Formula  System  Functional  Remark  Result
reaction Ti(cyclo[CCHCHCHCHCH])(C6H6)* → Ti(C6H6)* + cyclo[CCHCHCHCHCH]* on Si-terminated C49-TiSi2(021) (axes a < c < b)  -  harmonic transition-state theory on rev-vdW-DF2  this method missed its lab check on barriers  log10 of the forward rate constant in s⁻¹ (200 °C) 7.6; log10 of the forward rate constant in s⁻¹ (300 °C) 8.7; log10 of the forward rate constant in s⁻¹ (400 °C) 9.4; log10 of the backward rate constant in s⁻¹ (300 °C, per site at unit coverages) -1.2
cyclo[CCHCH(O)CHCHCH]* + O* → cyclo[CCH(O)CHCCHCH]* + OH* on W(110)  -  harmonic transition-state theory on r2SCAN+rVV10//rev-vdW-DF2  the same calculation in rev-vdW-DF2 missed its lab check on barriers  log10 of the forward rate constant in s⁻¹ (200 °C, per site at unit coverages) -8.9; log10 of the forward rate constant in s⁻¹ (300 °C, per site at unit coverages) -5.0; log10 of the forward rate constant in s⁻¹ (400 °C, per site at unit coverages) -2.3; log10 of the backward rate constant in s⁻¹ (300 °C, per site at unit coverages) 7.6
CH_ad → C_ad + H_ad on the (111) surface of Rh  -  harmonic transition-state theory on rev-vdW-DF2  this method missed its lab check on barriers  log10 of the forward rate constant in s⁻¹ (200 °C) 3.4; log10 of the forward rate constant in s⁻¹ (300 °C) 5.2; log10 of the forward rate constant in s⁻¹ (400 °C) 6.4; log10 of the backward rate constant in s⁻¹ (300 °C, per site at unit coverages) 6.9
the reaction CH3CNCH* → CH3CNC* + H* on Ni-terminated δ-Ni2Si(100) (axes b < a < c)  -  harmonic transition-state theory on RPBE//rev-vdW-DF2  -  log10 of the forward rate constant in s⁻¹ (200 °C) 6.0; log10 of the forward rate constant in s⁻¹ (300 °C) 7.2; log10 of the forward rate constant in s⁻¹ (400 °C) 8.0; log10 of the backward rate constant in s⁻¹ (300 °C, per site at unit coverages) 10.5
reaction Mo((CH3)3CN)2(N(CH3)2)2* → Mo((CH3)3CN)(N(CH3)2)2* + (CH3)3CN* on Mo(110) precovered with 4.6 NH per nm²  slab area 1.75 × 10⁻¹⁴ cm² per cell  harmonic transition-state theory on optB88-vdW//rev-vdW-DF2  the same calculation in rev-vdW-DF2 missed its lab check on clean surfaces' barriers; may be too fast, as any rise to the separated fragments isn't counted  log10 of the forward rate constant in s⁻¹ (200 °C) 7.2; log10 of the forward rate constant in s⁻¹ (300 °C) 8.4; log10 of the forward rate constant in s⁻¹ (400 °C) 9.2; log10 of the reaction probability per collision from the gas (300 °C, if the layer doesn't block it) 0.0
CNH(ads) → CN(ads) + H(ads) on CoSi2(110) with mixed Co/Si termination  -  harmonic transition-state theory on optB88-vdW//rev-vdW-DF2  the same calculation in rev-vdW-DF2 missed its lab check on barriers  log10 of the forward rate constant in s⁻¹ (200 °C) 4.4; log10 of the forward rate constant in s⁻¹ (300 °C) 5.8; log10 of the forward rate constant in s⁻¹ (400 °C) 6.8; log10 of the backward rate constant in s⁻¹ (300 °C, per site at unit coverages) 8.2
NH2NH(ads) → NHNH(ads) + H(ads) on HfN(100) with mixed Hf/N termination  -  harmonic transition-state theory on RPBE//rev-vdW-DF2  the program warned about an electronic state  log10 of the forward rate constant in s⁻¹ (200 °C) 2.8; log10 of the forward rate constant in s⁻¹ (300 °C) 4.5; log10 of the forward rate constant in s⁻¹ (400 °C) 5.7; log10 of the backward rate constant in s⁻¹ (300 °C, per site at unit coverages) -0.2
the reaction NHNH* → 2 NH* on N/Ti-terminated TiN(100)  -  harmonic transition-state theory on RPBE//rev-vdW-DF2  -  log10 of the forward rate constant in s⁻¹ (200 °C) -0.8; log10 of the forward rate constant in s⁻¹ (300 °C) 1.9; log10 of the forward rate constant in s⁻¹ (400 °C) 3.7; log10 of the backward rate constant in s⁻¹ (300 °C, per site at unit coverages) -3.3; log10 of the reaction probability per collision from the gas (300 °C) -4.2
*CH3N(CH)CH2 → *CH3N(CH)CH + *H over Ir(111)  -  harmonic transition-state theory on rev-vdW-DF2  this method missed its lab check on barriers  log10 of the forward rate constant in s⁻¹ (200 °C) 9.1; log10 of the forward rate constant in s⁻¹ (300 °C) 9.9; log10 of the forward rate constant in s⁻¹ (400 °C) 10.6; log10 of the backward rate constant in s⁻¹ (300 °C, per site at unit coverages) 6.8
the reaction Al(C2H5)Br* → Al(C2H5)* + Br* on Al/Sc-terminated Al3Sc(111)  -  harmonic transition-state theory on r2SCAN+rVV10//rev-vdW-DF2  the same calculation in rev-vdW-DF2 missed its lab check on barriers  log10 of the forward rate constant in s⁻¹ (200 °C) 11.6; log10 of the forward rate constant in s⁻¹ (300 °C) 11.8; log10 of the forward rate constant in s⁻¹ (400 °C) 11.9; log10 of the backward rate constant in s⁻¹ (300 °C, per site at unit coverages) 10.8
reaction CH3C(CH2)CH2* → tmm* + H* on Si-terminated tetragonal MoSi2(112)  tmm: trimethylenemethane  harmonic transition-state theory on rev-vdW-DF2  this method missed its lab check on barriers  log10 of the forward rate constant in s⁻¹ (200 °C) 4.4; log10 of the forward rate constant in s⁻¹ (300 °C) 5.9; log10 of the forward rate constant in s⁻¹ (400 °C) 7.0; log10 of the backward rate constant in s⁻¹ (300 °C, per site at unit coverages) 3.2
reaction cyclo[CH2CH2CH2CHCHCH]* → chd* + H* on Al-terminated γ-TiAl(110)  chd: 1,3-cyclohexadiene  harmonic transition-state theory on optB88-vdW//rev-vdW-DF2  the same calculation in rev-vdW-DF2 missed its lab check on barriers  log10 of the forward rate constant in s⁻¹ (200 °C) 3.4; log10 of the forward rate constant in s⁻¹ (300 °C) 5.1; log10 of the forward rate constant in s⁻¹ (400 °C) 6.3; log10 of the backward rate constant in s⁻¹ (300 °C, per site at unit coverages) 5.1
surface-mediated loss of the CH3CH(CH2)NC(CH3)NCH(CH3)CH3 ligand, Cu(CH3CH(CH2)NC(CH3)NCH(CH3)CH3)* → Cu* + CH3CH(CH2)NC(CH3)NCH(CH3)CH3*, on Al-terminated θ-CuAl2(001)  -  harmonic transition-state theory on optB88-vdW//rev-vdW-DF2  the same calculation in rev-vdW-DF2 missed its lab check on barriers; the saddle has no imaginary mode on a rigid slab; the surface itself rearranges  log10 of the forward rate constant in s⁻¹ (200 °C) 6.1; log10 of the forward rate constant in s⁻¹ (300 °C) 7.2; log10 of the forward rate constant in s⁻¹ (400 °C) 8.0
reaction Ru(CH3CH)Cp(CO)2* → RuCp(CO)2* + CH3CH* on Ru(10-11)  -  harmonic transition-state theory on optB88-vdW//rev-vdW-DF2  the same calculation in rev-vdW-DF2 missed its lab check on barriers; the barrier may be far too high, as the path may not begin at the reactant's lowest pose  log10 of the forward rate constant in s⁻¹ (200 °C) 6.4; log10 of the forward rate constant in s⁻¹ (300 °C) 7.6; log10 of the forward rate constant in s⁻¹ (400 °C) 8.5; log10 of the backward rate constant in s⁻¹ (300 °C, per site at unit coverages) 3.7
the reaction Al(CH3CH(CH2)CH3)2Cl* → Al(CH3CH(CH2)CH3)2* + Cl* on Al/Rh-terminated RhAl(110)  -  harmonic transition-state theory on r2SCAN+rVV10//rev-vdW-DF2  the same calculation in rev-vdW-DF2 missed its lab check on barriers; an adsorbate has partly split  log10 of the forward rate constant in s⁻¹ (200 °C) 9.7; log10 of the forward rate constant in s⁻¹ (300 °C) 10.3; log10 of the forward rate constant in s⁻¹ (400 °C) 10.7
SiClF2(ads) → SiClF(ads) + F(ads) on CoSi(100) with mixed Co/Si termination  -  harmonic transition-state theory on rev-vdW-DF2  this method missed its lab check on barriers; no saddle was found on the path  log10 of the forward rate constant in s⁻¹ (200 °C) 7.0; log10 of the forward rate constant in s⁻¹ (300 °C) 8.2; log10 of the forward rate constant in s⁻¹ (400 °C) 9.0
surface step RuCl4* + H* ⟶ RuCl3* + HCl* on RuAl(100) terminated by Al  -  harmonic transition-state theory on RPBE//rev-vdW-DF2  only an estimate, as no saddle converged  log10 of the forward rate constant in s⁻¹ (200 °C, per site at unit coverages) -12.3; log10 of the forward rate constant in s⁻¹ (300 °C, per site at unit coverages) -7.5; log10 of the forward rate constant in s⁻¹ (400 °C, per site at unit coverages) -4.1
loss of one Cl atom from adsorbed MoOCl4 to the surface, forming MoOCl3* and Cl*, on Si-terminated Mo5Si3(110)  -  harmonic transition-state theory on r2SCAN+rVV10//rev-vdW-DF2  the same calculation in rev-vdW-DF2 missed its lab check on barriers; it probably has a faster way to split  log10 of the forward rate constant in s⁻¹ (200 °C) 11.7; log10 of the forward rate constant in s⁻¹ (300 °C) 11.9; log10 of the forward rate constant in s⁻¹ (400 °C) 12.1; log10 of the reaction probability per collision from the gas (300 °C) 0.0
cyclo[C(O)CCHCHCH](ads) → CHCHCHCCO(ads) on Cu(111)  -  harmonic transition-state theory on rev-vdW-DF2  this method missed its lab check on barriers  log10 of the forward rate constant in s⁻¹ (200 °C) -0.4; log10 of the forward rate constant in s⁻¹ (300 °C) 2.2; log10 of the forward rate constant in s⁻¹ (400 °C) 3.9; log10 of the backward rate constant in s⁻¹ (300 °C) 5.8
the reaction Mo(NH)I2* → MoI2* + NH* on Mo/N-terminated β-Mo2N(001)  -  harmonic transition-state theory on RPBE//rev-vdW-DF2  the program warned about an electronic state  log10 of the forward rate constant in s⁻¹ (200 °C) 3.3; log10 of the forward rate constant in s⁻¹ (300 °C) 4.9; log10 of the forward rate constant in s⁻¹ (400 °C) 6.1; log10 of the backward rate constant in s⁻¹ (300 °C, per site at unit coverages) 6.8
reaction acac* → CH3C(O)CHC(CH2)O* + H* on Si-terminated NiSi2(111)  acac: acetylacetonate  harmonic transition-state theory on r2SCAN+rVV10//rev-vdW-DF2  the same calculation in rev-vdW-DF2 missed its lab check on barriers  log10 of the forward rate constant in s⁻¹ (200 °C) 7.1; log10 of the forward rate constant in s⁻¹ (300 °C) 8.0; log10 of the forward rate constant in s⁻¹ (400 °C) 8.5; log10 of the backward rate constant in s⁻¹ (300 °C, per site at unit coverages) 7.5
the reaction Co(tmeda)Cl* + AlH(CH3)2Cl* → Co(tmeda)(CH3)Cl* + AlH(CH3)Cl* on Al/Co-terminated CoAl(110)  tmeda: tetramethylethylenediamine  harmonic transition-state theory on rev-vdW-DF2  this method missed its lab check on barriers; only an estimate, as no saddle converged  log10 of the forward rate constant in s⁻¹ (200 °C, per site at unit coverages) 1.7; log10 of the forward rate constant in s⁻¹ (300 °C, per site at unit coverages) 3.4; log10 of the forward rate constant in s⁻¹ (400 °C, per site at unit coverages) 4.6; log10 of the backward rate constant in s⁻¹ (300 °C, per site at unit coverages) 4.0
the reaction Ta((CH3)3CN)(N(CH3)2)2N* → Ta((CH3)3CN)(N(CH3)2)2* + N* on N-terminated ε-TaN(10-11)  -  harmonic transition-state theory on rev-vdW-DF2  this method missed its lab check on barriers; no saddle was found on the path  log10 of the forward rate constant in s⁻¹ (200 °C) 5.2; log10 of the forward rate constant in s⁻¹ (300 °C) 6.4; log10 of the forward rate constant in s⁻¹ (400 °C) 7.3; log10 of the backward rate constant in s⁻¹ (300 °C, per site at unit coverages) 5.3
splitting of the adsorbed aluminum acetylacetonate complex Al(acac)Cl2 into surface-bound Al(acac)Cl and Cl species on IrAl(110) terminated by a mixed Al–Ir plane  acac: acetylacetonate  harmonic transition-state theory on RPBE//rev-vdW-DF2  the reactant is unbound in this method, so this means little  log10 of the forward rate constant in s⁻¹ (200 °C) 8.9; log10 of the forward rate constant in s⁻¹ (300 °C) 9.5; log10 of the forward rate constant in s⁻¹ (400 °C) 10.0
CNH2* → CNH* + H* step on the Si-terminated RhSi(011) slab (MnP prototype, axes b < a < c)  -  harmonic transition-state theory on optB88-vdW//rev-vdW-DF2  the same calculation in rev-vdW-DF2 missed its lab check on barriers  log10 of the forward rate constant in s⁻¹ (200 °C) 3.6; log10 of the forward rate constant in s⁻¹ (300 °C) 5.2; log10 of the forward rate constant in s⁻¹ (400 °C) 6.3; log10 of the backward rate constant in s⁻¹ (300 °C, per site at unit coverages) 3.6
elementary step Al(CH3)2F* → Al(CH3)F* + CH3* on NiAl(110) with mixed Al/Ni termination  -  harmonic transition-state theory on r2SCAN+rVV10//rev-vdW-DF2  the same calculation in rev-vdW-DF2 missed its lab check on barriers  log10 of the forward rate constant in s⁻¹ (200 °C) 10.1; log10 of the forward rate constant in s⁻¹ (300 °C) 10.5; log10 of the forward rate constant in s⁻¹ (400 °C) 10.8; log10 of the backward rate constant in s⁻¹ (300 °C, per site at unit coverages) 9.5; log10 of the reaction probability per collision from the gas (300 °C) 0.0
splitting of SiFN(CH3)2* into N(CH3)2* and SiF* on the tetragonal WSi2(112) surface with silicon as the outermost layer  -  harmonic transition-state theory on rev-vdW-DF2  this method missed its lab check on barriers; the surface itself rearranges  log10 of the forward rate constant in s⁻¹ (200 °C) 12.3; log10 of the forward rate constant in s⁻¹ (300 °C) 12.5; log10 of the forward rate constant in s⁻¹ (400 °C) 12.6; log10 of the backward rate constant in s⁻¹ (300 °C, per site at unit coverages) 10.9
loss of one Br atom from adsorbed SiBr2CH3 to the surface, forming SiBrCH3* and Br*, on Si-terminated NbSi2(10-12)  -  harmonic transition-state theory on r2SCAN+rVV10//rev-vdW-DF2  the same calculation in rev-vdW-DF2 missed its lab check on barriers; no saddle, as the path falls straight to the products  log10 of the forward rate constant in s⁻¹ (200 °C) 11.7; log10 of the forward rate constant in s⁻¹ (300 °C) 11.8; log10 of the forward rate constant in s⁻¹ (400 °C) 12.0; log10 of the backward rate constant in s⁻¹ (300 °C, per site at unit coverages) 6.5
SiH3I(ads) → SiH2I(ads) + H(ads) on Ti5Si3(0001) with mixed Si/Ti termination  -  harmonic transition-state theory on optB88-vdW//rev-vdW-DF2  the same calculation in rev-vdW-DF2 missed its lab check on barriers; the program warned about an electronic state; an adsorbate has partly split; the barrier may be too low, as DFT didn't follow the whole path; it probably has a faster way to split  log10 of the forward rate constant in s⁻¹ (200 °C) 9.5; log10 of the forward rate constant in s⁻¹ (300 °C) 10.2; log10 of the forward rate constant in s⁻¹ (400 °C) 10.7